First-principles data

formula & symmetry & system & method & remark & ΔE$_{sub}$ [eV] \\
\hline
gallium(II) selenide & P$\bar{6}$m2 & beryllium substitutional on selenium (Be$_{\mathrm{Se}}$) (site 1 of 2), sublattice concentration 1/16 & r²SCAN+D3(BJ) & doubtful & 4.3 \\
Cd$_3$Zn$_3$S$_5$Se & P1 & aluminum substitutional on zinc (Al$_{\mathrm{Zn}}$) (site 1 of 3), sublattice concentration 1/6 & vdW-DF-C09 & doubtful: it includes the strain energy of another functional's geometry & 0.6 \\
Sr$_2$Au$_3$Al$_6$ & P31m & lanthanum substitutional on strontium (La$_{\mathrm{Sr}}$), sublattice concentration 1/6 & HSE06 & - & -0.9 \\
Sr$_2$H$_3$NO$_6$ & P$\bar{6}$2m & barium substitutional on strontium (Ba$_{\mathrm{Sr}}$), sublattice concentration 1/4 & PBEsol & - & 0.2 \\
LaZrGe & I4/mmm & bismuth substitutional on germanium (Bi$_{\mathrm{Ge}}$), sublattice concentration 1/10 & LDA & doubtful: it includes the strain energy of another functional's geometry & 0.1 \\
NbMoS$_2$Se$_2$ & P3m1 & iodine substitutional on selenium (I$_{\mathrm{Se}}$) (next to 3 Nb), sublattice concentration 1/8 & MACE-MPA-0 (machine-learned potential) & doubtful: it includes the strain energy of another functional's geometry & 0.4 \\
MgHfZrZn & P4mm & tungsten substitutional on hafnium (W$_{\mathrm{Hf}}$), sublattice concentration 1/8 & r²SCAN+SOC & doubtful: it includes the strain energy of another functional's geometry & 1.3 \\
SrZrGeO$_5$ & C2/c & tin substitutional on zirconium (Sn$_{\mathrm{Zr}}$), sublattice concentration 1/4 & HSE06 & - & 5.7 \\
o-MAX TiMo$_2$AlC$_2$ & - & lead substitutional on molybdenum (Pb$_{\mathrm{Mo}}$), sublattice concentration 1/16 & MACE-MPA-0 (machine-learned potential) & - & 4.0 \\
cubic niobium stannide & - & yttrium substitutional on niobium (Y$_{\mathrm{Nb}}$), sublattice concentration 1/24 & AM05 & doubtful: it includes the strain energy of another functional's geometry & 0.9 \\
Co$_2$Pd$_3$Ni$_3$ & Cm & platinum substitutional on palladium (Pt$_{\mathrm{Pd}}$) (next to 2 Co, 5 Ni and 5 Pd), sublattice concentration 1/9 & PET-OMat-S (machine-learned potential) & - & -0.2 \\
TaMo$_3$ & P$\bar{1}$ & tungsten substitutional on molybdenum (W$_{\mathrm{Mo}}$) (site 3 of 4), sublattice concentration 1/24 & PBEsol & - & 0.1 \\
In5Ga2P4As3 & Cm & Si substituting for P (site 3 of 4), 1 in 12 & r²SCAN+rVV10 & - & 1.9 \\
Heusler MnFe$_2$Si & - & cobalt substitutional on iron (Co$_{\mathrm{Fe}}$), sublattice concentration 1/16 & PBEsol & - & -0.1 \\
AgBiCr$_2$O$_8$ & I$\bar{4}$ & molybdenum substitutional on chromium (Mo$_{\mathrm{Cr}}$) (site 1 of 2), sublattice concentration 1/8 & r²SCAN & doubtful & -1.4 \\
wurtzite-stannite Cu$_2$HgSiS$_4$ & - & tin substitutional on sulfur (Sn$_{\mathrm{S}}$) (site 1 of 3), sublattice concentration 1/16 & HSE06 & - & 2.7 \\